DFT results

When Li₃TaMo₂Os₂Ir₄ (P-3m1) is calculated with r2SCAN+rVV10, the shear modulus is 117 GPa and the Young's modulus is 305 GPa. When CuAu-type copper indium selenide is calculated with DFT-r2SCAN, the net moment is 0.00 μB/atom. When Sr2Hg3CdO6 (C2/m) is calculated with SCAN, the energy of formation is -1.50 eV/atom. We ran DFT-r2SCAN on perovskite calcium manganese oxide (001) (Pnma) and found that its surface energy is 1.36 J/m2. When Tl₂Ta₃NbO₁₁ (130) (C222₁) is calculated with DFT-r2SCAN (remark: perhaps lowered by a distortion), the surface energy is 0.80 J/m2. We ran r2SCAN's bands with HSE06's correction to the gap (with spin-orbit coupling) on Mg₂As₂Te₂Se₃ (P-3m1) (temperature: 600, carriers: electrons, doping: 19) and found that its calculated band gap with spin-orbit coupling is 1.19 eV. We ran DFT-r2SCAN on Mg₄P₆ON₁₂ (110) (I-43m) and found that its surface energy is 2.18 J/m2. We ran r2SCAN+U, with HSE06's ε∞ on CuBe₄O₅ (P-4m2) and found that its static permittivity is 7.2. When Mn₄Al₃Si₄ (I4/mmm) (gap: HSE06, wavelength: 365, period: 100, width: 30, height: 150) is calculated with Meep, on r2SCAN, the wire-grid extinction ratio at 365 nm is 53.8 dB and the wire-grid transmittance at 365 nm is 59 %. We ran DFT-r2SCAN on ScWB₃ (Cmcm) and found that its shear modulus is 235 GPa and its Young's modulus is 543 GPa. We ran DFT-r2SCAN on NiAs-type baria (11-24) and found that its ionization energy is 3.11 eV. Measurements on BaO (Fm-3m) find an ionisation energy of 5 eV (photoemission threshold). When Ti₂MoC₂N (P6₃/mmc) is calculated with isotropic Eliashberg theory in PBEsol, the superconducting temperature by isotropic Eliashberg theory is 13.7 K. We ran DFT-r2SCAN on PdHg (P63/mmc) and found that its net moment is 0.00 μB/atom. When BaPd₅Sb₄ (C2/m) is calculated with DFT-r2SCAN, the bulk modulus is 81 GPa. We ran DFT-PBEsol on LaTiN2 (Pnma) and found that its net moment is 0.00 μB/atom. We ran isotropic Eliashberg theory in r2SCAN on Sc₈O₅N (P4/mmm) (spin-orbit: if heavy) and found that its superconducting temperature by isotropic Eliashberg theory in r2SCAN, with any correction for spin-orbit coupling is 8.6 K.